| Crystal | System | Method | Remark | Total net spin on gold atoms [electrons] | Total net spin on nitrogen atoms [electrons] | Total net spin on silicon atoms [electrons] |
|---|---|---|---|---|---|---|
| diamond cubic silicon | Au on a lattice site adjacent to N on a lattice site, net charge 0, S = 1 spin state, roughly trigonal (C_3v) | DD-PBE0 on HSE06 geometries | the ground state is unsure | 0.37 | 0.01 | 1.61 |